the aqueous oxidation of the Si-Si bond of SiF3-SiH2BH3⁻ (a cluster model of boron-doped silicon) by peracetic acid, 3 further explicit waters, etchant at 1 mol/L, multistep oxidation
functional: PBE0-D3(BJ)/SMD//B3LYP-D4
remark: this method missed its lab check; in ωB97M-V/SMD it lies below a neighboring minimum, so is no barrier from that side
Gibbs free energy of the first transition state (Si-O bond formation and H transfer) relative to the separated reactants at 25 °C: 45.0 kJ mol⁻¹

aqueous oxidation of the Si-Ge bond of Si(OH)2-Ge on an edge of a ten-atom cage cut from silicon and capped with H, as on a (100) face, with Si elsewhere (a cluster model of SiGe) by H2O2, microsolvated by 3 additional H2O, c(etchant) = 1 mol/L, oxidation in multiple steps
functional: ωB97M-V/C-PCM//B3LYP-D4
remark: this method missed its lab check; in ωB97M-V/SMD it lies below a neighboring minimum, so is no barrier from that side
Gibbs free energy of the first transition state (Si-O bond formation and H transfer) relative to the separated reactants at 25 °C: 62.8 kJ mol⁻¹

Si–N bond scission by aqueous HF/HCl in the SiN_x model cluster Si(NH2)F2-N(SiH3)2, microsolvated by 3 additional H2O, c(preassociated etchant) = 1 mol/L, associative path
functional: ωB97M-V/SMD//B3LYP-D4
remark: this method missed its lab check; in ωB97M-V/SMD it lies below a neighboring minimum, so is no barrier from that side
Gibbs free energy of the first transition state (Si-F bond formation and H transfer) relative to the separated reactants at 25 °C: 13.1 kJ mol⁻¹
free energy of the third activated complex (H transfer) relative to the sum of the individual reactant free energies at 25 °C: -43.1 kJ mol⁻¹

Si(GeH3)3–OH + H2O (aqueous Si–O cleavage, SiGe cluster model), associative reaction in pure water with 3 more waters included explicitly
functional: ωB97M-V/SMD//B3LYP-D4
remark: this method missed its lab check; in ωB97M-V/SMD it lies below a neighboring minimum, so is no barrier from that side; the vibrations don't confirm a saddle
Gibbs free energy of the first transition state (Si-O bond formation and H transfer) relative to the separated reactants at 25 °C: 83.8 kJ mol⁻¹

the aqueous oxidation of the Si-C bond of Si(OH)2F-CH2SiH3 (a cluster model of SiC or SiCO) by H2O2, 3 further explicit waters, etchant at 1 mol/L, multistep oxidation
functional: ωB97M-V/C-PCM//B3LYP-D4
remark: this method missed its lab check; in ωB97M-V/SMD it lies below a neighboring minimum, so is no barrier from that side
Gibbs free energy of the first transition state (Si-O bond formation and H transfer) relative to the separated reactants at 25 °C: 59.2 kJ mol⁻¹

cleavage of Ge–O in Ge(GeH3)3–OGeH3 by HF (aq.), native Ge oxide cluster model, associative pathway, 3 additional explicit waters, etchant concentration 1 mol/L
functional: LC-ωPBE-D3(BJ)/SMD//B3LYP-D4
remark: this method missed its lab check; no saddle was found, so a constrained structure stands in for it
relative Gibbs energy of TS1 (Ge-F formation, 25 °C, separated reactants taken as zero): 63.4 kJ mol⁻¹
ΔG(isolated reactants → transition state 2) for cleavage of the Ge–O bond at 25 °C: 23.0 kJ mol⁻¹

the aqueous cleavage of the Ge-Si bond of GeH2(OH)-SiH3 (a cluster model of SiGe) by F⁻ with NH4⁺, 3 further explicit waters, etchant at 1 mol/L, its parts already together, associative path
functional: ωB97M-V/C-PCM//B3LYP-D4
remark: this method missed its lab check; no saddle was found, so a constrained structure stands in for it
relative Gibbs energy of TS1 (Ge-F formation, 25 °C, separated reactants taken as zero): 49.7 kJ mol⁻¹
ΔG(isolated reactants → transition state 2) for cleavage of the Ge–Si bond at 25 °C: 133.3 kJ mol⁻¹

Si–Si bond cleavage by water in the Si cluster model SiH(SiH3)2-SiH3 in the aqueous phase, associative reaction in pure water with 6 more waters included explicitly
functional: PBE0-D3(BJ)/SMD//B3LYP-D4
remark: this method missed its lab check; in ωB97M-V/SMD it lies below a neighboring minimum, so is no barrier from that side
G_rel of the 1st TS (Si–O formation with 2-fold H transfer, 25 °C, separated reactants as reference): 99.3 kJ mol⁻¹

aqueous cleavage of the Si-Si bond of SiH(OSiH3)(SiH3)-SiH3 (a cluster model of silicon's native oxide) by F⁻ with NH4⁺, microsolvated by 3 additional H2O, c(preassociated etchant) = 1 mol/L, associative path
functional: r²SCAN-D4/SMD//B3LYP-D4
remark: this method missed its lab check; no saddle was found, so a constrained structure stands in for it
relative Gibbs energy of TS1 (Si-F formation, 25 °C, separated reactants taken as zero): 44.5 kJ mol⁻¹
Gibbs free energy of TS2 (Si–Si bond cleavage) relative to the separated reactants at 25 °C: 81.0 kJ mol⁻¹

the aqueous cleavage of the B-O bond of BF2-OSi(OH)3 (a cluster model of borosilicate glass) by HO2⁻ (keeping its O-O bond), 3 further explicit waters, etchant at 1 mol/L, associative path
functional: ωB97M-V/SMD//B3LYP-D4
remark: this method missed its lab check; no saddle was found, so a constrained structure stands in for it
G_rel of the 1st TS (B–O formation with 2-fold H transfer, 25 °C, separated reactants as reference): -13.5 kJ mol⁻¹
Gibbs energy ΔG of the B–O bond-breaking transition state TS3 at 25 °C referenced to infinitely separated reactants: -2.4 kJ mol⁻¹

the aqueous cleavage of the Si-Si bond of SiH(SiH3)2-SiH3 (a cluster model of silicon) by F⁻, 1 further explicit water, etchant at 1 mol/L, associative path
functional: r²SCAN-D4/SMD//B3LYP-D4
remark: this method missed its lab check; no saddle was found, so a constrained structure stands in for it; with so few waters the separated reactants lie too high, so the etchant seems too reactive
relative Gibbs energy of TS1 (Si-F formation, 25 °C, separated reactants taken as zero): 20.9 kJ mol⁻¹

the aqueous cleavage of the Si-O bond of Si(OH)3-OAl(OH)3⁻ (a cluster model of a silicate of Al) by H3PO4, 3 further explicit waters, etchant at 1 mol/L, associative path
functional: r²SCAN-D4/SMD//B3LYP-D4
remark: this method missed its lab check; includes the metal's uptake of water; the metal may hold too few waters; forms with a further bridge, which can be much lower, were left out
relative Gibbs energy of TS1 (Si-O formation, 25 °C, separated reactants taken as zero): 32.1 kJ mol⁻¹
Gibbs free energy of the first intermediate (adduct) relative to the separated reactants at 25 °C: 20.8 kJ mol⁻¹

aqueous cleavage of the Sn-O bond of Sn(CH3)(OH)2-OSn(OH)2CH3 (a cluster model of a tin-oxo resist) by acetic acid, 3 additional explicit waters, etchant concentration 1 mol/L, via initial coordination of the entering group to the metal
functional: r²SCAN-D4/SMD//B3LYP-D4
remark: this method missed its lab check; the vibrations don't confirm a saddle; includes the metal's uptake of water; the metal may hold too few waters; forms with a further bridge, which can be much lower, were left out
Gibbs free energy of the first transition state (Sn-O bond formation and H transfer) relative to the separated reactants at 25 °C: -19.2 kJ mol⁻¹

the aqueous cleavage of the Si-N bond of Si(SiH3)3-NHSiH3 (a cluster model of silicon-rich nitride) by water, 3 further explicit waters, in pure water, associative path
functional: ωB97M-V/SMD//B3LYP-D4
remark: this method missed its lab check; in ωB97M-V/SMD it lies below a neighboring minimum, so is no barrier from that side
G_rel of the 1st TS (Si–O formation with 2-fold H transfer, 25 °C, separated reactants as reference): 102.1 kJ mol⁻¹
Gibbs energy of the Si–N cleavage/H-transfer transition state TS2 at 25 °C relative to the reactants at infinite separation: 97.3 kJ mol⁻¹

aqueous oxidation of the Si-H bond of SiH-H on an edge of a ten-atom cage cut from silicon and capped with H, as on a (100) face (a cluster model of silicon) by ClO⁻, microsolvated by 3 additional H2O, c(etchant) = 1 mol/L, oxidation in multiple steps
functional: LC-ωPBE-D3(BJ)/SMD//B3LYP-D4
remark: this method missed its lab check; in ωB97M-V/SMD it lies below a neighboring minimum, so is no barrier from that side
relative Gibbs energy of TS1 (Si-O formation, 25 °C, separated reactants taken as zero): 55.3 kJ mol⁻¹

B–O bond cleavage in B(OH)2-OSi(OH)3 (a borosilicate glass cluster model) by HF in aqueous solution, etchant at 1 mol/L, no additional explicit waters, associative path
functional: ωB97M-V/SMD//B3LYP-D4
remark: this method missed its lab check; in ωB97M-V/SMD it lies below a neighboring minimum, so is no barrier from that side
Gibbs free energy of the first transition state (B-F bond formation and H transfer) relative to the separated reactants at 25 °C: 67.5 kJ mol⁻¹

aqueous-phase oxidation of In(OH)2(H2O)-PH2 (a model cluster for InP) with H2O2 at the In-P bond, microsolvated by 4 additional H2O, c(etchant) = 1 mol/L, oxidation in multiple steps
functional: ωB97M-V/C-PCM//B3LYP-D4
remark: this method missed its lab check; probably too high, as this functional overestimates saddles with a long O-O bond; includes the metal's uptake of water; the metal may hold too few waters
first-TS Gibbs energy measured from the separated reactants, P-O forms, O-O breaks and 2 H transfers, 25 °C: 90.5 kJ mol⁻¹

aqueous cleavage of the Si-N bond of Si(SiH3)3-NHSiH3 (a cluster model of silicon-rich nitride) by acid hydrolysis with H3O⁺, associative pathway, 3 additional explicit waters, etchant concentration 1 mol/L
functional: ωB97M-V/SMD//B3LYP-D4
remark: this method missed its lab check; no saddle was found, so a constrained structure stands in for it
relative Gibbs energy of TS1 (Si-O formation, 25 °C, separated reactants taken as zero): 39.7 kJ mol⁻¹

the aqueous cleavage of the Si-H bond of SiH(GeH3)(OH)-H (a cluster model of SiGe) by HF, 3 further explicit waters, etchant at 1 mol/L, associative path
functional: r²SCAN-D4/SMD//B3LYP-D4
remark: this method missed its lab check; in ωB97M-V/SMD it lies below a neighboring minimum, so is no barrier from that side
G_rel of the 1st TS (Si–F formation with 2-fold H transfer, 25 °C, separated reactants as reference): 47.3 kJ mol⁻¹

NbO(OH)2-NHNbO(OH)2 + HF/H3O⁺ reaction (aq, Nb–N cleavage, cluster model of oxidized Nb nitride surface), extra explicit H2O: 3, etchant: 1 mol/L, preassociated, pathway: metal binds incoming ligand first
functional: PBE0-D3(BJ)/SMD//B3LYP-D4
remark: this method missed its lab check; includes the metal's uptake of water; the metal may hold too few waters; forms with a further bridge, which can be much lower, were left out
Gibbs free energy of the first transition state (Nb-F bond formation and H transfer) relative to the separated reactants at 25 °C: -50.2 kJ mol⁻¹
ΔG(isolated reactants → transition state 2) for cleavage of the Nb–N bond at 25 °C: -72.8 kJ mol⁻¹

H3O⁺-assisted hydrolysis of Si(OH)3–CH3 (a cluster mimicking low-k organosilica) at the Si–C bond in water, no further explicit waters, etchant at 1 mol/L, direct path with no adduct
functional: DLPNO-CCSD(T)/CBS//B3LYP-D4 plus ωB97M-V/SMD solvation
remark: this method missed its lab check; with so few waters the separated reactants lie too high, so the etchant seems too reactive
free energy of activation for step 1 (hydrogen transfer) relative to the separate reactants at 25 °C: 132.0 kJ mol⁻¹
Gibbs free energy of the intermediate (bond intact) relative to the separated reactants at 25 °C: 107.2 kJ mol⁻¹
Gibbs energy of the second transition state relative to the separated reactants (Si-O forms and Si-C breaks, 25 °C): 121.8 kJ/mol
relative Gibbs energy of the post-reaction complex (25 °C, separated reactants as zero): -38.4 kJ mol⁻¹

oxidation of the Si-Si bond of SiF2-Si by H2O2 with HCl in water, on an edge of a ten-atom silicon cage capped with H as on a (100) face (cluster model), multi-step oxidation pathway, 3 extra explicit waters, 1 mol L⁻¹ pre-associated etchant
functional: ωB97M-V/C-PCM//B3LYP-D4
remark: this method missed its lab check; in ωB97M-V/SMD it lies below a neighboring minimum, so is no barrier from that side
Gibbs free energy of the first transition state (Si-O bond formation and H transfer) relative to the separated reactants at 25 °C: 65.9 kJ mol⁻¹

cleavage of the Ge–Ge bond in the Ge cluster model Ge(GeH3)(OH)F-GeH3 by aqueous HF2⁻, associative pathway, 3 additional explicit waters, etchant concentration 1 mol/L
functional: ωB97M-V/C-PCM//B3LYP-D4
remark: this method missed its lab check; the vibrations don't confirm a saddle
G_rel of the 1st TS (Ge–F formation with 2-fold H transfer, 25 °C, separated reactants as reference): 30.0 kJ mol⁻¹

Si–Si bond oxidation in Si(SiH3)F2-SiH3 (Si cluster model) by aqueous HO2⁻, microsolvated by 2 additional H2O, c(etchant) = 1 mol/L, oxidation in multiple steps
functional: DLPNO-CCSD(T)/CBS//B3LYP-D4 plus ωB97M-V/SMD solvation
remark: this method missed its lab check; in ωB97M-V/SMD it lies below a neighboring minimum, so is no barrier from that side
relative Gibbs energy of TS1 (Si-O formation, 25 °C, separated reactants taken as zero): 26.3 kJ mol⁻¹

the aqueous oxidation of the Si-Si bond of SiHF2-SiH3 (a cluster model of silicon) by H2SO5, 3 further explicit waters, etchant at 1 mol/L, its parts already together, multistep oxidation
functional: ωB97M-V/SMD//B3LYP-D4
remark: this method missed its lab check; in ωB97M-V/SMD it lies below a neighboring minimum, so is no barrier from that side
Gibbs free energy of the first transition state (Si-O bond formation and H transfer) relative to the separated reactants at 25 °C: 46.0 kJ mol⁻¹

aqueous cleavage of the Ge-O bond of Ge(GeH3)2(OH)-OGeH3 (a cluster model of germanium's native oxide) by H2O2 (keeping its O-O bond), associative pathway, 3 additional explicit waters, etchant concentration 1 mol/L
functional: LC-ωPBE-D3(BJ)/SMD//B3LYP-D4
remark: this method missed its lab check; in ωB97M-V/SMD it lies below a neighboring minimum, so is no barrier from that side
G_rel of the 1st TS (Ge–O formation with 2-fold H transfer, 25 °C, separated reactants as reference): 89.4 kJ mol⁻¹
Gibbs energy ΔG of transition state 2 (transfer of hydrogen) relative to the infinitely separated reactants at 25 °C: 90.8 kJ mol⁻¹

H2SO4-promoted Si–N hydrolysis of the silicon nitride model cluster SiF3-NHSiH3 in water, microsolvated by 3 additional H2O, c(preassociated etchant) = 1 mol/L, associative path
functional: ωB97M-V/C-PCM//B3LYP-D4
remark: this method missed its lab check; no saddle was found, so a constrained structure stands in for it; in ωB97M-V/SMD it lies below a neighboring minimum, so is no barrier from that side
Gibbs free energy of the first transition state (Si-O bond formation and H transfer) relative to the separated reactants at 25 °C: 32.3 kJ mol⁻¹

Si–Si bond oxidation in SiH2F-SiH3 (Si cluster model) by aqueous ClO⁻, microsolvated by 3 additional H2O, c(etchant) = 1 mol/L, oxidation in multiple steps
functional: ωB97M-V/SMD//B3LYP-D4
remark: this method missed its lab check; no saddle was found, so a constrained structure stands in for it
relative Gibbs energy of TS1 (Si-O formation, 25 °C, separated reactants taken as zero): 40.7 kJ mol⁻¹

aqueous cleavage of the Ge-O bond of Ge(GeH3)3-OH (a cluster model of germanium) by water, associative reaction in pure water with 3 more waters included explicitly
functional: LC-ωPBE-D3(BJ)/SMD//B3LYP-D4
remark: this method missed its lab check; in ωB97M-V/SMD it lies below a neighboring minimum, so is no barrier from that side
G_rel of the 1st TS (Ge–O formation with 2-fold H transfer, 25 °C, separated reactants as reference): 105.4 kJ mol⁻¹
G_rel of the second TS (Ge–O bond rupture with 2 H transfers, 25 °C, isolated reactants = 0): 104.1 kJ mol⁻¹

Si-C bond cleavage of the SiF3-CF3 cluster by the HF2⁻ anion in aqueous solution (pristine or plasma-exposed low-k film model), associative pathway, 3 additional explicit waters, etchant concentration 1 mol/L
functional: ωB97M-V/C-PCM//B3LYP-D4
remark: this method missed its lab check; no saddle was found, so a constrained structure stands in for it
relative Gibbs energy of TS1 (Si-F formation, 25 °C, separated reactants taken as zero): 33.5 kJ mol⁻¹

Si–Br bond rupture by F⁻(aq) in the post-halogen-etch silicon model cluster Si(SiH3)3–Br, 1 extra explicit H2O, etchant concentration 1 mol/L, stepwise via adduct
functional: PBE0-D3(BJ)/SMD//B3LYP-D4
remark: this method missed its lab check; no saddle was found, so a constrained structure stands in for it; in ωB97M-V/SMD it lies below a neighboring minimum, so is no barrier from that side; with so few waters the separated reactants lie too high, so the etchant seems too reactive
relative Gibbs energy of TS1 (Si-F formation, 25 °C, separated reactants taken as zero): 24.0 kJ mol⁻¹

breaking of the Si-O bond in a cluster model of SiO2, Si(OH)2F-OSi(OH)3, on reaction with H3PO4 in the aqueous phase, 1 extra explicit H2O, etchant concentration 1 mol/L, stepwise via adduct
functional: ωB97M-V/C-PCM//B3LYP-D4
remark: this method missed its lab check; in ωB97M-V/SMD it lies below a neighboring minimum, so is no barrier from that side
relative Gibbs energy of TS1 (Si-O formation, 25 °C, separated reactants taken as zero): 11.3 kJ mol⁻¹